{"formula": "Sr₂ZnBeF₈", "sg": "P2₁, No. 4", "xc": "r2SCAN meta-GGA", "electronic permittivity by r2SCAN": 2.13}
{"formula": "molybdenum sulfide selenide (MoSeS)", "sg": "P6₃mc, No. 186", "xc": "r2SCAN meta-GGA", "electronic permittivity by r2SCAN": 13.17}
{"formula": "Cs2ZrCl6", "sg": "Fm-3m", "xc": "r2SCAN meta-GGA", "electronic permittivity by r2SCAN": 2.80}
{"formula": "LaBiO₂Cl₂", "sg": "P4mm, No. 99", "xc": "r2SCAN meta-GGA", "electronic permittivity by r2SCAN": 4.82}